DFT results

hexagonal Ag2O (P-3m1), +4.5% biaxial strain in the (0001) plane
functional: LDA
density of states N(E) averaged over approximately EF ± 0.2 eV: 0.547 states/eV per atom
avg. Fermi velocity vF: 4.351 10⁵ m/s
strain energy Es: 12.52 meV atom⁻¹
mean in-plane normal stress in the tension-positive convention: 3.098 GPa

Li2ZrWO6 (R3, rhombohedral), ε_biax = -1% in the (0001) plane
functional: vdW-DF-cx
remark: doubtful: the result may have an error that comes from the set-up or the analysis
electron effective mass: 1.15 mₑ

Al4N3Sb (P3m1, trigonal)
functional: PBE+D3(BJ)
remark: doubtful: the cell may not be fully relaxed
volume: 20.1 Å3/atom

ordered Hf0.5Zr0.25Ti0.25O2 (Cm, monoclinic), ε_biax = -2% in the (010) plane
functional: PBE
electron effective mass: 0.95 mₑ

SrCoSO2 (P4/mmm)
functional: PBEsol
density of states N(E) averaged over approximately EF ± 0.4 eV: 0.754 states/eV per atom
highest spin magnetic moment among all atomic sites: 1.920 Bohr magnetons

HfSi2O6 (C222, orthorhombic), at 12 GPa
functional: PBE
volume: 15.1 Å3/atom

CsCdBr3 (P63/mmc, hexagonal), +1% uniaxial deformation along [0001]
functional: PBE+D3(BJ)
remark: doubtful
hole effective mass (harmonic mean over directions): 0.986 mₑ

Y4AsO4Cl (P2/m), +1% uniaxial strain along [010], other dimensions held
functional: MACE-MPA-0+D3(BJ) (machine-learned potential)
strain energy Es: 0.795 meV atom⁻¹
uniaxial stress (tension positive): 1.467 GPa